Simulation summary

compound  symmetry  system  theory  remark  result
MnS₂ (manganese disulfide)  P3̄m1, #164  free-standing 2D crystal, 2 layers  HSE06  -  maximum spin magnetic moment on a single atom 3.431 μB
intermetallic ZrIn₂  -  (001) surface slab, about 14 Å thick  HISS  -  density of states within about 0.2 eV of the Fermi energy 0.276 states/eV per atom
intermetallic Pd₂AgCu₅  I4/mmm, #139  neutral Ag antisite on the Cu site (next to 2 Ag, 6 Cu and 4 Pd), 32-atom cell  r2SCAN+D3(BJ)-ATM  -  density of states within about 0.4 eV of the Fermi energy 0.308 states/eV per atom
indium aluminum phosphide (InAl₃P₄)  Cm, #8  neutral vacancy on the In sublattice, 48-atom cell  r²SCAN  doubtful: the moment doesn't fit the electron count, so bands are partly filled on this k-mesh  calculated maximum bandgap in the neighbourhood of the Fermi energy 1.450 eV; calculated HOMO-LUMO gap 0.000 eV
KC₂N₅H₄O₆  P1, #1  free-standing 2D crystal, 2 layers  rVV10  -  cleavage energy E_cl 0.6 J/m²
θ-Al₂Cu  I4/mcm, #140  Nb on the Cu site, 6.25% Nb  vdW-DF2  -  density of states within about 0.4 eV of the Fermi energy 0.368 states/eV per atom
intermetallic CoAl₂  P4/mmm, #123  Ge on the Al site, 1 in 16  r2SCAN+SOC  -  density of states within about 0.4 eV of the Fermi energy 0.424 states/eV per atom
Mo3 S5 Se3 V1  P3m1, #156  neutral vacancy on the Se sublattice (site 2 of 3), 36-atom cell, from the pure elements  HSE06+D3(BJ)  doubtful: it includes the strain energy of another functional's geometry  defect formation energy 3.5 eV
niobium selenide (Nb₂Se)  P4/nmm, #129  free-standing 2D crystal, 3 layers  r2SCAN+D3(BJ)  -  calculated band-gap energy 0.0 eV
Mg4RhPd2Au  R-3m  neutral Mg-on-Rh antisite, 32-atom cell, from the pure elements  r2SCAN+SOC  doubtful: it includes the strain energy of another functional's geometry  defect formation energy 1.1 eV
As2 Bi2 O4 Se3  Amm2, #38  -  r²SCAN  doubtful: the cell and its end members may not have kept one structure  excess enthalpy over a mechanical mixture of Amm2 Bi₄Se₃O₄ and Amm2 As₄Se₃O₄ 23.80 meV/atom
BaMg2MnSe4  P21/m  neutral Ba vacancy, 32-atom cell  PBEsol  doubtful: the moment doesn't fit the electron count, so bands are partly filled on this k-mesh  calculated maximum bandgap in the neighbourhood of the Fermi energy 0.482 eV; calculated HOMO-LUMO gap 0.000 eV
zirconium titanium carbide (ZrTi₅C₆)  P3̄m1, #164  vanadium on the Ti site (site 1 of 3), 20% V  r2SCAN+SOC  -  density of states within about 0.4 eV of the Fermi energy 0.224 states/eV per atom
D03 Fe₃Ga  -  Pt on the Fe site (next to 4 Fe and 4 Ga), 1 in 24  PBEsol  doubtful: the average over energy may be far from the value at the Fermi level itself, and can even change the other way  density of states within about 0.4 eV of the Fermi energy 0.895 states/eV per atom
RaMn2O3  C2/m  Al substituting for Mn, 1 in 12  PBEsol  doubtful: the moment doesn't fit the electron count, so bands are partly filled on this k-mesh  cell spin magnetic moment 4.667 μB; maximum spin magnetic moment on a single atom 3.981 μB
HfO2  Pbcn  -  DD-r2SCANH  -  median ħω of optical transitions 11.83 eV